DFT results

TaVNb2S8, 2D form, biaxial strain ε∥ = -1.2%
functional: WC
DOS near EF (about ±0.2 eV): 0.579 states/eV per atom
largest on-site spin moment: 0.836 μB

Zr3NiSi4 [Pm]
functional: DFT-PBE
DOS near EF (about ±0.2 eV): 0.535 states/eV per atom